Calculated properties

Compound & System & Functional & Remark & Migration barrier of the pair of substitutional Zn and a vacancy on Cu sites (along [-101]) [eV] & Migration barrier of the pair of substitutional Zn and a vacancy on Cu sites (along [1-21]) [eV] & Migration barrier of the Zn interstitial or interstitialcy (along [-101]) [eV] & Migration barrier of the Zn interstitial or interstitialcy (along [1-21]) [eV] \\
\hline
Zn diffusion along the coincidence interface of Cu(111) with Ru(0001) & surface cell ratio 13:12, misorientation 16.1°, Ru strain ε1 = -2.7%, ε2 = -2.7% & DFT (r2SCAN) & this method missed its lab check; an idealized interface & 0.80 & 0.80 & 0.41 & 0.41 \\